{"formula": "amorphous phase of In-Ga-Zn-O with 1:3:6 cation stoichiometry", "case": "O atom (bonded to 1 Ga and 3 Zn; 3.79 Å from the defect) at interstitial H (charge -1; as a hydroxyl; nearest metals Ga at 2.4 Å, Zn at 2.6 Å, In at 2.7 Å, In at 2.7 Å and Zn at 3.0 Å)", "xc": "r²SCAN", "remark": "not checked against measurements; a learned potential made the glass; metals trap two of the electrons, and in HSE06 such forms are almost never as stable as charge +1; without the cell's charged background, about 0.2 eV higher per unit of positive charge; with the core hole its sign may differ", "O 1s XPS binding energy shift (initial-state approximation) referenced to the mean of all O sites in the defect-free film [eV]": 0.14, "initial-state ΔBE(O 1s) vs. the same atom without the defect [eV]": -0.06}
{"formula": "amorphous In-Ga-Zn oxide (In:Ga:Zn = 5:1:3)", "case": "O atom (bonded to 2 In, 1 Ga and 1 Zn; 3.82 Å from the defect) at an O vacancy (charge +2; the missing O was bonded to 3 In and 1 Zn; nearest metals In at 2.3 Å, In at 2.3 Å, Zn at 2.6 Å, In at 2.6 Å and In at 3.7 Å)", "xc": "r²SCAN", "remark": "not checked against measurements; a learned potential made the glass; without the cell's charged background, about 0.2 eV higher per unit of positive charge; with the core hole its sign may differ", "O 1s XPS binding energy shift (initial-state approximation) referenced to the mean of all O sites in the defect-free film [eV]": 0.62, "initial-state ΔBE(O 1s) vs. the same atom without the defect [eV]": -0.01}
{"formula": "amorphous phase of In-Ga-Zn-O with 4:2:3 cation stoichiometry", "case": "O atom (bonded to 2 In and 2 Zn; 3.95 Å from the defect) at interstitial H (charge -1; as a hydroxyl; nearest metals In at 2.3 Å, Zn at 2.5 Å, In at 2.6 Å, Zn at 2.8 Å and In at 2.9 Å)", "xc": "r²SCAN", "remark": "not checked against measurements; a learned potential made the glass; metals trap two of the electrons, and in HSE06 such forms are almost never as stable as charge +1; includes a lasting rearrangement of the glass; without the cell's charged background, about 0.2 eV higher per unit of positive charge; with the core hole its sign may differ", "O 1s XPS binding energy shift (initial-state approximation) referenced to the mean of all O sites in the defect-free film [eV]": -0.07, "initial-state ΔBE(O 1s) vs. the same atom without the defect [eV]": -0.09}
{"formula": "amorphous phase of In-Ga-Zn-O with 1:3:2 cation stoichiometry", "case": "O atom (of a hydroxyl; neighbours Ga at 1.89 Å (which has 5 O), Ga at 1.94 Å (5 O); H at 0.987 Å; 0.99 Å from the defect) at an O vacancy holding two H (charge +2; as one H on metal and a hydroxyl; the missing O was bonded to 1 Ga and 3 Zn; nearest metals Ga at 1.7 Å, Zn at 2.1 Å, Zn at 2.2 Å, Zn at 2.7 Å and Ga at 3.0 Å)", "xc": "r²SCAN", "remark": "not checked against measurements; a learned potential made the glass; includes a lasting rearrangement of the glass; without the cell's charged background, about 0.2 eV higher per unit of positive charge; with the core hole its sign may differ", "O 1s XPS binding energy shift (initial-state approximation) referenced to the mean of all O sites in the defect-free film [eV]": 0.36, "initial-state ΔBE(O 1s) vs. the same atom without the defect [eV]": 0.89}